Calculations on a (010) slab of CdPbAsP (Cc, monoclinic) (slab thickness = 8.6 Å) with DFT-PBEsol yield an ionization potential of 4.95 eV.
Calculations on an Al dopant on a Ni site in NbNi2Si2 (I4/mmm, tetragonal) (1-in-10 replacement) with hybrid DFT (HSE06) yield a density of states within about 0.4 eV of the Fermi level of 0.254 states/eV per atom.